Calculated properties

r2SCAN (on a learned potential's structures, which DFT didn't relax again where its forces were small, with any size correction from that potential's own relaxations) run on SrPt3O6 (Immm) finished: O vacancy migration barrier along the lowest-energy path = 2.76 eV
r²SCAN run on PtPd15Ge5Te6 (Cm, #8) finished: calculated band gap = 0.00 eV
r²SCAN run on TiAuAl (P63/mmc) finished: maximum atomic magnetic moment μ_max = 0.81 Bohr magnetons, J_s = 0.00 T, modulus of the electron spin polarization P(E_F) = 0.00 %, E(lowest non-FM order) − E(FM) = -13 meV per magnetic atom
HSE06 run on lithium tungsten oxide (Li2WO4) (I-42d, #122) finished: calculated direct band gap = 6.55 eV, calculated band gap in the presence of spin-orbit coupling = 6.46 eV; vs measured: Li2WO4 (R-3): optical gap 4.1 eV (direct-transition Tauc fit, Kubelka-Munk Tauc plot)
r2SCAN+rVV10 run on CsNaLiSb (P-3m1) finished: formation energy per atom = -0.59 eV atom⁻¹
the study of a defect (r2SCAN+rVV10, against HSE06's band edges, with one trapped carrier's self-interaction removed) run on lithium barium hafnium sulfide (Li2BaHfS4) (I-42m, #121), P atom occupying a S lattice site finished: defect formation energy E_f (E_F at midgap, most favorable chemical potentials) = 1.49 eV
a search for hops corrected in HSE06 (with a learned potential, which alone relaxed some or all structures) run on GdAsO4 (P4/nbm, #125) finished: hydrogen interstitial migration energy along the most favorable pathway (HSE06) = 1.09 eV
r²SCAN run on nickel zinc antimonide (NiZnSb) (Pnma, #62) finished: volume per atom = 17.0 Å³/atom